reaction Ru(tmm)(CO)3(g) + 6 AlH3(N(CH3)3)(g) → RuAl6(s) + CH3C(CH2)CH3(g) + 6 N(CH3)3(g) + 3 CO(g) + 8 H2(g), tmm: trimethylenemethane | CCSD(T) with measured sublimation enthalpies and rev-vdW-DF2's formation energy of the solid | reaction enthalpy at 298 K -1.09 eV
reaction Ru(acac)2(CO)2(g) + 1/3 Si3H8(g) → RuSi(s) + 2 CH3CHO(g) + 2 C2H4(g) + 4 CO(g) + 1/3 H2(g), acac: acetylacetonate | CCSD(T) with measured sublimation enthalpies and rev-vdW-DF2's formation energy of the solid | reaction enthalpy at 298 K 2.68 eV
heterogeneous reaction RhF<sub>6</sub>(gas) + 3 H<sub>2</sub>(gas) → Rh(solid) + 6 HF(gas) | ωB97M(2) with measured sublimation enthalpies (remark: the same calculation in ωB97M-V missed its lab check) | reaction enthalpy at 298 K -9.75 eV
the reaction NbF5(g) + 13/2 SiH2I2(g) → NbSi2(s) + 5/4 SiF4(g) + 13/4 SiI4(g) + 13/2 H2(g) | ωB97M(2) with measured sublimation enthalpies and rev-vdW-DF2's formation energy of the solid (remark: the same calculation in ωB97M-V missed its lab check) | reaction enthalpy at 298 K -4.61 eV
reaction Al(CH3CH(CH2)CH3)3(g) + Rh(acac)(CO)2(g) → RhAl(s) + CH3CCC(CH3)O(g) + 3 CH3C(CH2)CH3(g) + 2 CO(g) + H2(g) + H2O(g), acac: acetylacetonate | ωB97M(2) with measured sublimation enthalpies and rev-vdW-DF2's formation energy of the solid (remark: the same calculation in ωB97M-V missed its lab check) | reaction enthalpy at 298 K 2.37 eV
reaction Ti(N(CH3)2)2Cl2(g) + 5/4 Al(CH3)3(g) → TiAl(s) + 1/4 Al(CH3)Cl2(g) + 2 CH3NCH2(g) + 3/2 CH3Cl(g) + 2 CH4(g) | ωB97M-V with measured sublimation enthalpies and rev-vdW-DF2's formation energy of the solid (remark: this method missed its lab check) | reaction enthalpy at 298 K 3.01 eV
the reaction MoOCl4(g) + 4/3 NH3(g) → Mo(s) + 2/3 N2(g) + 1/2 O2(g) + 4 HCl(g) | ωB97M(2) with measured sublimation enthalpies (remark: the same calculation in ωB97M-V missed its lab check) | reaction enthalpy at 298 K 2.73 eV
reaction TiBr<sub>4</sub>(g) + 4 SiH<sub>4</sub>(g) → TiSi<sub>2</sub>(s) + 2 SiBr<sub>2</sub>(g) + 8 H<sub>2</sub>(g) | ωB97M(2) with measured sublimation enthalpies and rev-vdW-DF2's formation energy of the solid (remark: the same calculation in ωB97M-V missed its lab check) | reaction enthalpy at 298 K 2.24 eV